According to rev-vdW-DF2, F* on Si-terminated PtSi(011), axes b < a < c, pre-covered by 5.7 F*/nm² (supercell area of 1.58 nm²) (remark: this method missed its lab check on clean surfaces; the surface itself rearranges; the layer rearranges into a lower form than its reference) has an adsorbate binding energy (negative = attractive) of -4.65 eV and an E$_{ads}$ − E$_{ads}$(clean surface), positive if weaker of 1.05 eV.
According to HSE06-D3//r²SCAN+rVV10, Co(CO)$_3$(NO) adsorbed on the clean m-ZrO$_2$($\bar{1}$11) surface (not dissociated, surface concentration 0.75E14 cm-2) (remark: not checked against measurements) has an electronic adsorption energy ΔE$_{ads}$, exothermic negative of -1.56 eV.
According to HSE06-D3//r²SCAN+rVV10, SiHCl$_3$ on GaN(0001) with the top Ga atoms 75% NH$_2$- and 25% NH$_3$-covered (not dissociated, surface concentration 0.95E14 cm-2) (remark: not checked against measurements; the slab has an unscreened polarization field) has an electronic adsorption energy ΔE$_{ads}$, exothermic negative of -0.45 eV.
At the HSE06-D3//r²SCAN+rVV10 level, F$_2$ adsorbed on the hydroxylated (010) surface of β-Ga$_2$O$_3$ bearing 5.8 terminal OH/nm² and 5.8 bridging OH/nm² (not dissociated, surface concentration 0.73E14 cm-2) (remark: not checked against measurements; partly dissociated, with a bond stretched by over 18%; at best metastable, as a reacted form is lower in r2SCAN+rVV10) shows an electronic adsorption energy ΔE$_{ads}$, exothermic negative of 0.09 eV.
According to RPBE//rev-vdW-DF2, Mo((CH3)3CN)2(N(CH3)2)2 adsorbed on Mo(110) precovered with 14.3 Al per nm² (supercell area of 1.75 nm²) (remark: the same calculation in rev-vdW-DF2 missed its lab check on clean surfaces) has an adsorbate binding energy (negative = attractive) of 1.08 eV and an E$_{ads}$ − E$_{ads}$(clean surface), positive if weaker of 1.52 eV.
According to HSE06-D3//r²SCAN+rVV10, Ta(NMe2)5 adsorbed on bare β-Si3N4(0001) (not dissociated, surface concentration 0.67E14 cm-2) (remark: not checked against measurements; the surface is metastable, as it has a lower form; at best metastable, as a reacted form is lower in r2SCAN+rVV10) has an electronic adsorption energy ΔE$_{ads}$, exothermic negative of -4.43 eV.
According to optB88-vdW//rev-vdW-DF2, Al(CH3CH(CH2)CH3)3 adsorbed on Al/Ni-terminated NiAl(110) precovered with 1.8 CH2CHCH2 per nm² (supercell area of 1.64 nm²) (remark: the same calculation in rev-vdW-DF2 missed its lab check on clean surfaces) has an adsorbate binding energy (negative = attractive) of -1.69 eV.
At the optB88-vdW//rev-vdW-DF2 level, NiCp(NO) adsorbed on Ni-terminated δ-Ni2Si(100) (axes b < a < c) precovered with 22.9 Ni per nm² (supercell area of 1.05 nm²) (remark: the same calculation in rev-vdW-DF2 missed its lab check on clean surfaces) shows an adsorbate binding energy (negative = attractive) of -3.73 eV.
According to optB88-vdW//rev-vdW-DF2, H$_2$ adsorbed on Si-terminated NiSi$_2$(111) precovered with 7.8 Cl per nm² (supercell area of 1.15 nm²) (remark: the same calculation in rev-vdW-DF2 missed its lab check on clean surfaces) has an adsorbate binding energy (negative = attractive) of -0.06 eV and an E$_{ads}$ − E$_{ads}$(clean surface), positive if weaker of 0.00 eV.
According to RPBE//rev-vdW-DF2, SiH3CH3 adsorbed on Si-terminated NbSi2(10-12) precovered with 13.7 Si per nm² (1.53 nm² cell) (remark: the same calculation in rev-vdW-DF2 missed its lab check on clean surfaces; the layer has a lower arrangement that the search missed) has an adsorbate binding energy (negative = attractive) of 0.23 eV.
At the optB88-vdW//rev-vdW-DF2 level, Co(acac)2 adsorbed on Si-terminated CoSi2(111) precovered with 4.0 CH3 per nm² (1.49 nm² cell, acac: acetylacetonate) (remark: the same calculation in rev-vdW-DF2 missed its lab check on clean surfaces; the surface itself rearranges) shows an adsorbate binding energy (negative = attractive) of -1.52 eV.
At the ωB97M-V//r²SCAN+rVV10 level, EtOH adsorbed on Si(111), with one F on each top Si atom (coverage 0.87 per nm², intact) (remark: not checked against measurements; an idealized termination) shows an electronic adsorption energy ΔE$_{ads}$, exothermic negative of -0.46 eV.
According to optB88-vdW//rev-vdW-DF2, HiPr-amd adsorbed on Al-terminated Ni2Al3(10-11) (HiPr-amd: N,N'-diisopropylacetamidine) (remark: the same calculation in rev-vdW-DF2 missed its lab check) has an adsorbate binding energy (negative = attractive) of -2.42 eV and an energy of formation from CH$_4$(g), NH$_3$(g) and H$_2$(g) of 4.21 eV.
According to optB88-vdW//rev-vdW-DF2, (CH₃)₂NNH₂ adsorbed on Ru(0001) precovered with 1.9 chd per nm² (1.59 nm² cell, chd: 1,3-cyclohexadiene) (remark: the same calculation in rev-vdW-DF2 missed its lab check on clean surfaces) has an adsorbate binding energy (negative = attractive) of -1.39 eV.
At the r²SCAN+rVV10//rev-vdW-DF2 level, CH$_3$ on Al-terminated γ-TiAl(110) with 8.8 Cl nm⁻² preadsorbed (supercell area of 1.37 nm²) (remark: the same calculation in rev-vdW-DF2 missed its lab check on clean surfaces; the surface itself rearranges; the layer has a lower arrangement that the search missed; the search may have missed a lower arrangement of the layer; may include a further rebuilding of the surface; the layer is metastable; the slab's lower magnetic state isn't used) shows an adsorbate binding energy (negative = attractive) of -2.46 eV.
At the optB88-vdW//rev-vdW-DF2 level, N$_2$O on Rh(111) with 2.5 Me-amd nm⁻² preadsorbed (1.57 nm² cell, Me-amd: N,N'-dimethylacetamidinate) (remark: the same calculation in rev-vdW-DF2 missed its lab check on clean surfaces) shows an adsorbate binding energy (negative = attractive) of -0.99 eV.